First-principles data

Q: What does DFT-r2SCAN give for the N-for-O substitution in amorphous In-Zn oxide with 1 In to every 3 Zn (at an O site originally bonded to Zn at 1.98 Å, Zn at 2.03 Å, Zn at 2.04 Å, In at 2.06 Å) (remark: a learned potential made the glass; not checked against measurements, and a related check on crystals missed; one site in one model)?
A: The transition level ε(+/-) measured from the VBM is 0.51 eV.

Q: What does r²SCAN+rVV10 + spin-orbit coupling give for free-standing 1T-SnS₂ monolayer with S at the Sn site (remark: such values missed their lab check)?
A: The transition level ε(2+/0) measured from the VBM is 0.04 eV, the transition level ε(2+/0) measured down from the CBM is 1.92 eV and the Fermi-level position of the +2/0 charge-state transition, with the vacuum level as zero is -7.08 eV.

Q: What does r²SCAN with HSE06 band edges give for interstitial As in Pb2ZrTiO6 (R3m) (remark: a lower state may be missing; the host's gap is unsure)?
A: The transition level ε(+/-) measured from the VBM is 2.62 eV and the transition level ε(+/-) measured down from the CBM is 1.26 eV.

Task: estimate the DD-RSH-CAM result for an interstitial As atom in molybdenite (molybdenum disulphide) (P6₃/mmc, #194) (remark: a lower state may be missing; this method missed its lab check).
Answer: transition level ε(2+/+) measured from the VBM 0.42 eV, transition level ε(2+/+) measured down from the CBM 1.05 eV, transition level ε(+/-) measured from the VBM 0.54 eV and transition level ε(+/-) measured down from the CBM 0.92 eV

Q: What does DD-RSH-CAM give for an interstitial N atom in zinc blende gallium phosphide (remark: a lower state may be missing; this method missed its lab check)?
A: The transition level ε(+/0) measured from the VBM is 0.51 eV, the donor ionization energy (+/0) is 1.80 eV, the acceptor ionization energy (0/-) is 1.54 eV and the transition level ε(0/-) measured down from the CBM is 0.77 eV.

Q: What does r²SCAN with HSE06 band edges + a hydrogenic model with r²SCAN's band mass give for B at the N position in wurtzite indium nitride (remark: an unsure finite-size correction; this method missed its lab check)?
A: The transition level ε(2+/+) measured from the VBM is 0.66 eV, the transition level ε(2+/+) measured down from the CBM is 0.02 eV, the transition level ε(+/0) measured from the VBM is 0.67 eV and the donor ionization energy (+/0) is 0.01 eV.

Task: estimate the r²SCAN+rVV10 result for interstitial H inside the layer in free-standing monolayer 1T-ZrS2 (remark: the same atoms are lower as another defect; such values missed their lab check).
Answer: transition level ε(+/-) measured from the VBM 1.02 eV, transition level ε(+/-) measured down from the CBM 0.52 eV and Fermi-level position of the +1/-1 charge-state transition, with the vacuum level as zero -5.78 eV

Task: estimate the DFT-HSE06 result for an interstitial Al atom in ferroelectric lithium niobate (R3c, #161) (remark: a lower state may be missing; the host's gap is unsure; the guest may have taken a host atom's site; this method missed its lab check).
Answer: transition level ε(3+/2+) measured from the VBM 4.41 eV, transition level ε(3+/2+) measured down from the CBM 0.82 eV, transition level ε(2+/+) measured from the VBM 4.99 eV and transition level ε(2+/+) measured down from the CBM 0.24 eV